Relaxed structures from a DFT study of the In vacancy at the In core of the Lomer edge dislocation in InP (F-43m)

They can include metastable forms and reference structures, such as a clean host or a free molecule. Learned potentials proposed many of the starting structures, and made any amorphous part.

The defect in the dipole's cell (In279P280, charge -3), relaxed in r2SCAN:
559
Lattice="20.6708 -20.9767 -2.0937 20.6722 20.9767 2.0832 0 0 16.707" pbc="T T T"
P 10.953 -5.452 -0.054
In 20.709 -18.759 -0.009
P 22.865 -17.259 -0.013
P 18.747 -17.185 -0.005
In 21.276 -12.773 -0.012
In 25.407 -12.832 -0.014
In 17.209 -12.644 -0.001
In 13.134 -12.46 -0.002
P 27.555 -11.37 -0.009
P 23.359 -11.267 -0.008
P 19.284 -11.198 -0.006
P 11.026 -11.1 0.003
P 15.226 -11.092 0.008
In 8.945 -6.934 0.004
In 13.031 -6.857 -0.026
In 17.168 -6.815 -0.004
In 21.196 -6.735 -0.004
In 25.366 -6.74 -0.006
In 29.593 -6.67 -0.008
In 33.792 -6.665 -0.009
P 6.926 -5.467 0.04
P 15.078 -5.409 0.002
P 19.109 -5.218 -0.004
P 23.234 -5.226 -0.005
P 27.419 -5.182 -0.006
P 35.962 -5.174 -0.011
P 31.693 -5.088 -0.009
In 12.3 -1.127 0.017
In 1.577 -0.762 -0.006
In 5.734 -0.837 -0.016
In 16.298 -0.816 0.005
In 20.475 -0.756 -0.002
In 24.695 -0.732 -0.005
In 28.952 -0.659 -0.007
In 34.449 -0.656 -0.008
In 38.706 -0.726 -0.01
P 9.03 -2.507 2.004
In 8.479 1.95 1.977
P 20.229 -20.201 2.082
In 23.133 -15.791 2.082
In 19.018 -15.728 2.086
P 25.294 -14.335 2.081
P 21.125 -14.238 2.083
P 17.118 -14.07 2.091
In 23.368 -9.765 2.082
In 27.55 -9.82 2.08
In 11.028 -9.695 2.09
In 15.186 -9.659 2.079
In 19.286 -9.747 2.083
P 8.931 -8.324 2.097
P 13.09 -8.266 2.072
P 25.452 -8.263 2.082
P 17.253 -8.236 2.086
P 21.308 -8.219 2.082
P 29.611 -8.226 2.081
In 10.966 -4.07 2.067
In 7.042 -3.985 2.092
In 14.945 -3.965 2.082
In 18.885 -3.749 2.084
In 23.016 -3.736 2.082
In 27.275 -3.662 2.082
In 36.113 -3.656 2.078
In 31.695 -3.526 2.08
P 12.923 -2.531 2.066
P 5.226 -2.27 2.08
P 16.774 -2.259 2.085
P 20.874 -2.216 2.083
P 25.044 -2.208 2.082
P 38.338 -2.202 2.077
P 29.367 -2.117 2.08
P 34.021 -2.111 2.079
In 13.516 2.044 2.086
In 4.212 2.173 2.076
In 17.828 2.196 2.086
In 22.015 2.217 2.084
In 26.084 2.252 2.084
In 37.313 2.257 2.078
In 29.919 2.738 2.08
In 33.482 2.741 2.082
P 11.031 3.202 2.068
P 6.46 3.59 2.067
P 15.585 3.615 2.082
P 19.857 3.719 2.084
P 23.976 3.785 2.084
P 27.813 4.063 2.082
P 35.586 4.069 2.079
P 31.699 4.457 2.081
In 8.95 7.986 2.08
In 13.116 8.027 2.096
In 17.319 8.175 2.09
In 21.445 8.21 2.089
In 25.509 8.319 2.088
In 29.591 8.513 2.086
P 11.021 9.596 2.088
P 15.178 9.638 2.092
P 19.365 9.718 2.089
P 23.437 9.768 2.091
P 27.49 9.865 2.093
In 25.503 14.128 2.092
In 21.482 14.213 2.095
In 17.349 14.257 2.084
P 23.557 15.709 2.111
P 19.475 15.759 2.082
In 20.71 -18.762 4.175
P 22.865 -17.26 4.176
P 18.747 -17.19 4.173
In 21.272 -12.771 4.177
In 25.405 -12.831 4.176
In 17.195 -12.625 4.174
In 13.139 -12.459 4.174
P 27.554 -11.37 4.17
P 23.356 -11.267 4.173
P 19.28 -11.195 4.174
P 11.032 -11.1 4.174
P 15.213 -11.063 4.174
In 8.943 -6.899 4.174
In 13.055 -6.867 4.173
In 17.162 -6.8 4.171
In 21.196 -6.734 4.168
In 25.365 -6.739 4.169
In 29.592 -6.669 4.169
In 33.792 -6.665 4.168
P 10.986 -5.47 4.174
P 6.932 -5.413 4.175
P 15.078 -5.391 4.172
P 19.113 -5.217 4.17
P 23.234 -5.226 4.17
P 27.418 -5.182 4.169
P 35.962 -5.176 4.167
P 31.692 -5.089 4.169
In 9.595 -1.194 4.174
In 12.345 -1.187 4.174
In 1.565 -0.759 4.176
In 5.712 -0.843 4.175
In 16.296 -0.815 4.172
In 20.471 -0.757 4.171
In 24.692 -0.732 4.17
In 28.951 -0.661 4.169
In 34.444 -0.657 4.167
In 38.699 -0.729 4.166
P 7.893 0.648 4.174
P 14.086 0.633 4.173
P 3.743 0.741 4.176
P 18.283 0.745 4.172
P 22.481 0.77 4.171
P 26.689 0.843 4.171
P 36.702 0.848 4.166
P 30.581 1.362 4.167
P 32.817 1.366 4.169
In 11.027 4.781 4.173
In 6.669 5.063 4.175
In 15.381 5.11 4.173
In 19.589 5.193 4.173
In 23.7 5.241 4.173
In 27.702 5.491 4.172
In 35.7 5.498 4.167
In 31.701 5.804 4.17
P 8.925 6.422 4.174
P 13.125 6.447 4.173
P 17.435 6.659 4.173
P 21.596 6.735 4.173
P 25.604 6.888 4.174
P 29.598 7.123 4.173
P 33.802 7.128 4.17
In 11.019 11.162 4.174
In 15.174 11.19 4.173
In 19.337 11.219 4.176
In 23.417 11.218 4.177
In 27.502 11.28 4.174
P 17.267 12.735 4.172
P 21.395 12.742 4.182
P 25.448 12.715 4.184
P 13.097 12.755 4.174
In 19.695 17.247 4.171
In 23.803 17.214 4.172
P 21.828 18.763 4.169
P 20.24 -20.205 6.264
In 23.152 -15.807 6.28
In 19.026 -15.731 6.261
P 21.14 -14.251 6.267
P 25.306 -14.337 6.268
P 17.124 -14.073 6.256
In 23.365 -9.754 6.254
In 27.553 -9.818 6.257
In 11.027 -9.694 6.258
In 15.184 -9.657 6.266
In 19.282 -9.74 6.259
P 8.93 -8.323 6.252
P 13.088 -8.264 6.275
P 25.454 -8.26 6.257
P 17.249 -8.231 6.257
P 21.304 -8.212 6.257
P 29.614 -8.226 6.256
In 10.966 -4.07 6.281
In 7.042 -3.985 6.258
In 14.945 -3.966 6.263
In 18.886 -3.75 6.258
In 23.017 -3.737 6.258
In 27.275 -3.663 6.258
In 36.113 -3.657 6.255
In 31.695 -3.528 6.257
P 9.031 -2.508 6.345
P 12.924 -2.532 6.28
P 5.227 -2.27 6.271
P 16.775 -2.259 6.259
P 20.874 -2.216 6.259
P 25.044 -2.208 6.258
P 38.337 -2.203 6.256
P 29.368 -2.118 6.258
P 34.021 -2.111 6.257
In 13.515 2.043 6.259
In 4.212 2.172 6.276
In 17.827 2.195 6.258
In 22.014 2.216 6.259
In 26.083 2.25 6.259
In 37.311 2.256 6.255
In 29.92 2.735 6.256
In 33.483 2.738 6.257
P 11.03 3.202 6.279
P 6.459 3.59 6.283
P 15.585 3.615 6.263
P 19.857 3.718 6.261
P 23.975 3.782 6.26
P 27.813 4.059 6.258
P 35.586 4.069 6.256
P 31.699 4.453 6.257
In 8.949 7.987 6.267
In 13.116 8.028 6.251
In 17.318 8.173 6.257
In 21.446 8.209 6.259
In 25.516 8.324 6.259
In 29.595 8.517 6.258
P 11.021 9.597 6.26
P 15.179 9.639 6.256
P 19.364 9.714 6.259
P 23.44 9.766 6.259
P 27.497 9.873 6.258
In 21.503 14.236 6.26
In 25.522 14.16 6.259
In 17.351 14.255 6.261
P 23.578 15.747 6.259
P 19.477 15.759 6.261
In 8.479 1.95 6.37
In 21.273 -12.764 8.347
In 25.401 -12.806 8.339
In 17.208 -12.641 8.343
In 13.134 -12.459 8.348
P 27.562 -11.366 8.345
P 23.352 -11.251 8.343
P 19.28 -11.192 8.345
P 11.026 -11.099 8.345
P 15.225 -11.089 8.337
In 8.944 -6.933 8.345
In 17.167 -6.814 8.349
In 21.196 -6.733 8.347
In 25.366 -6.739 8.346
In 29.594 -6.67 8.345
In 33.794 -6.666 8.344
P 6.925 -5.466 8.31
P 15.077 -5.408 8.344
P 19.109 -5.218 8.347
P 23.234 -5.225 8.346
P 27.419 -5.182 8.347
P 35.962 -5.175 8.345
P 31.694 -5.089 8.345
In 12.301 -1.128 8.33
In 16.298 -0.816 8.339
In 20.474 -0.758 8.345
In 24.694 -0.733 8.346
In 28.954 -0.662 8.346
In 34.448 -0.657 8.345
In 38.706 -0.728 8.344
P 18.285 0.743 8.347
P 22.484 0.769 8.347
P 26.691 0.841 8.347
P 36.706 0.848 8.345
P 30.584 1.361 8.345
P 32.821 1.366 8.346
In 15.4 5.124 8.343
In 19.6 5.197 8.345
In 23.707 5.241 8.346
In 27.707 5.49 8.346
In 35.705 5.497 8.345
In 31.705 5.804 8.343
P 13.158 6.479 8.339
P 17.452 6.669 8.346
P 21.605 6.739 8.346
P 25.61 6.888 8.344
P 29.601 7.123 8.343
P 33.807 7.127 8.344
In 11.022 11.161 8.348
In 15.174 11.187 8.344
In 19.338 11.218 8.342
In 23.417 11.218 8.342
In 27.502 11.28 8.343
P 17.267 12.734 8.348
P 21.395 12.742 8.337
P 25.448 12.716 8.334
P 13.099 12.755 8.349
In 23.803 17.214 8.346
In 20.735 -18.762 8.352
P 22.911 -17.297 8.368
P 18.764 -17.195 8.35
In 13.031 -6.855 8.373
P 10.953 -5.451 8.403
In 1.577 -0.763 8.36
In 5.734 -0.837 8.366
P 14.091 0.636 8.356
P 3.755 0.735 8.37
In 11.076 4.822 8.351
In 6.684 5.052 8.394
P 8.94 6.423 8.357
In 19.694 17.246 8.35
P 21.828 18.763 8.351
In 9.549 -1.146 8.497
P 7.874 0.702 8.604
P 20.334 -20.231 10.436
In 23.143 -15.788 10.434
In 19.024 -15.728 10.435
P 25.275 -14.291 10.434
P 21.13 -14.239 10.434
P 17.122 -14.072 10.435
In 23.37 -9.755 10.435
In 27.554 -9.817 10.434
In 11.017 -9.708 10.439
In 15.213 -9.695 10.428
In 19.292 -9.746 10.436
P 8.912 -8.347 10.428
P 13.109 -8.322 10.421
P 25.457 -8.259 10.435
P 17.257 -8.241 10.435
P 21.309 -8.213 10.435
P 29.616 -8.226 10.434
In 6.976 -4.088 10.402
In 14.97 -4.01 10.438
In 18.884 -3.754 10.435
In 23.017 -3.738 10.435
In 27.276 -3.663 10.435
In 36.118 -3.655 10.434
In 31.699 -3.527 10.434
P 12.884 -2.602 10.375
P 5.168 -2.374 10.374
P 16.759 -2.261 10.435
P 20.87 -2.218 10.434
P 25.044 -2.209 10.435
P 38.347 -2.199 10.435
P 29.37 -2.118 10.435
P 34.028 -2.109 10.435
In 13.549 2.111 10.401
In 17.856 2.206 10.425
In 22.03 2.217 10.435
In 26.094 2.251 10.435
In 37.325 2.257 10.432
In 29.929 2.737 10.433
In 33.49 2.741 10.432
P 11.159 3.278 10.443
P 15.634 3.636 10.438
P 19.881 3.728 10.436
P 23.988 3.786 10.436
P 27.822 4.061 10.435
P 35.596 4.067 10.433
P 31.707 4.457 10.434
In 8.959 7.986 10.448
In 13.127 8.042 10.425
In 17.326 8.177 10.433
In 21.448 8.211 10.433
In 25.511 8.319 10.43
In 29.592 8.514 10.43
P 11.027 9.602 10.437
P 15.188 9.645 10.434
P 19.37 9.721 10.433
P 23.44 9.769 10.429
P 27.491 9.866 10.423
In 25.503 14.128 10.426
In 21.482 14.212 10.425
In 17.347 14.253 10.438
P 23.557 15.709 10.407
P 19.474 15.757 10.439
In 4.295 2.16 10.469
P 6.519 3.564 10.482
In 10.914 -4.117 10.559
P 8.943 -2.545 10.686
In 8.644 1.953 10.957
In 20.737 -18.763 12.518
P 22.911 -17.296 12.502
P 18.767 -17.195 12.52
In 21.274 -12.766 12.523
In 25.402 -12.807 12.529
In 17.207 -12.641 12.525
In 13.137 -12.461 12.527
P 27.563 -11.366 12.522
P 23.352 -11.252 12.526
P 19.281 -11.194 12.525
P 11.025 -11.105 12.528
P 15.225 -11.086 12.526
In 8.88 -6.97 12.528
In 13.108 -6.959 12.527
In 17.183 -6.822 12.526
In 21.201 -6.735 12.525
In 25.367 -6.739 12.524
In 29.594 -6.67 12.522
In 33.792 -6.667 12.523
P 10.993 -5.634 12.528
P 6.888 -5.466 12.529
P 15.085 -5.423 12.527
P 19.114 -5.217 12.526
P 23.236 -5.225 12.525
P 27.42 -5.182 12.524
P 35.961 -5.176 12.521
P 31.694 -5.089 12.522
In 12.881 -1.405 12.528
P 8.654 -1.303 12.53
In 5.885 -1.21 12.529
In 1.714 -0.767 12.53
In 16.384 -0.805 12.526
In 20.499 -0.764 12.526
In 24.704 -0.735 12.524
In 28.96 -0.661 12.523
In 34.466 -0.654 12.521
In 38.756 -0.727 12.52
P 4.035 0.615 12.529
P 14.133 0.713 12.527
P 18.328 0.772 12.526
P 22.498 0.773 12.525
P 26.699 0.843 12.525
P 36.744 0.842 12.521
P 30.596 1.361 12.521
P 32.832 1.369 12.524
In 11.142 4.854 12.527
In 6.631 5.104 12.528
In 15.419 5.134 12.526
In 19.61 5.199 12.526
In 23.712 5.244 12.524
In 27.707 5.493 12.522
In 35.703 5.498 12.521
In 31.704 5.807 12.522
P 8.947 6.416 12.527
P 13.191 6.512 12.527
P 17.466 6.678 12.526
P 21.612 6.744 12.525
P 25.611 6.894 12.522
P 29.601 7.127 12.521
P 33.806 7.13 12.52
In 11.026 11.162 12.527
In 15.173 11.185 12.527
In 19.335 11.215 12.524
In 23.406 11.209 12.52
In 27.485 11.258 12.514
P 17.264 12.731 12.526
P 21.391 12.741 12.519
P 25.437 12.703 12.513
P 13.1 12.756 12.527
In 23.749 17.136 12.507
In 19.698 17.247 12.53
P 21.84 18.759 12.535
In 8.647 1.955 14.097
P 8.943 -2.546 14.372
In 10.914 -4.118 14.498
P 20.24 -20.203 14.608
In 23.154 -15.807 14.59
In 19.028 -15.732 14.609
P 21.142 -14.251 14.604
P 25.307 -14.338 14.6
P 17.126 -14.075 14.614
In 23.368 -9.756 14.616
In 27.554 -9.818 14.61
In 11.017 -9.708 14.616
In 15.213 -9.695 14.625
In 19.292 -9.748 14.614
P 8.911 -8.347 14.629
P 13.109 -8.323 14.633
P 25.456 -8.261 14.612
P 17.257 -8.242 14.616
P 21.308 -8.214 14.615
P 29.615 -8.226 14.612
In 14.97 -4.01 14.616
In 18.883 -3.754 14.616
In 23.016 -3.738 14.614
In 27.276 -3.662 14.613
In 36.117 -3.654 14.607
In 31.699 -3.526 14.61
P 16.759 -2.261 14.617
P 20.87 -2.217 14.617
P 25.044 -2.208 14.614
P 38.347 -2.198 14.606
P 29.369 -2.116 14.613
P 34.027 -2.108 14.608
In 4.296 2.161 14.589
In 17.856 2.207 14.627
In 22.031 2.218 14.616
In 26.094 2.253 14.613
In 37.326 2.258 14.609
In 29.928 2.738 14.608
In 33.489 2.742 14.616
P 11.159 3.276 14.61
P 6.521 3.563 14.573
P 15.635 3.638 14.615
P 19.882 3.728 14.617
P 23.989 3.789 14.614
P 27.822 4.064 14.611
P 35.595 4.068 14.609
P 31.706 4.458 14.611
In 8.96 7.985 14.606
In 13.128 8.042 14.629
In 17.326 8.178 14.619
In 21.448 8.211 14.615
In 25.51 8.32 14.613
In 29.587 8.513 14.611
P 11.027 9.601 14.617
P 15.188 9.646 14.621
P 19.37 9.721 14.616
P 23.439 9.771 14.614
P 27.489 9.87 14.612
In 25.489 14.103 14.613
In 17.344 14.25 14.616
In 21.477 14.207 14.614
P 23.553 15.7 14.613
P 19.47 15.753 14.615
In 6.976 -4.088 14.656
P 12.884 -2.602 14.68
P 5.168 -2.375 14.683
In 13.551 2.112 14.652
P 7.873 0.703 16.45
In 9.549 -1.145 16.558
P 14.091 0.637 16.697
P 3.755 0.736 16.689
P 18.285 0.743 16.704
P 22.485 0.771 16.703
P 26.691 0.844 16.702
P 36.709 0.849 16.696
P 30.583 1.364 16.698
P 32.819 1.366 16.701
In 11.076 4.821 16.702
In 6.685 5.052 16.662
In 15.402 5.126 16.71
In 19.602 5.199 16.707
In 23.707 5.244 16.704
In 27.705 5.493 16.701
In 35.704 5.497 16.698
In 31.703 5.807 16.7
P 8.941 6.423 16.698
P 13.158 6.479 16.715
P 17.453 6.671 16.707
P 21.607 6.743 16.705
P 25.609 6.893 16.703
P 29.599 7.127 16.702
P 33.806 7.129 16.699
In 11.022 11.161 16.707
In 15.173 11.186 16.711
In 19.334 11.216 16.707
In 23.406 11.208 16.708
In 27.485 11.258 16.71
P 17.264 12.732 16.706
P 21.39 12.74 16.709
P 25.437 12.703 16.713
P 13.099 12.754 16.706
In 23.749 17.137 16.718
In 19.699 17.248 16.698
P 21.84 18.761 16.692
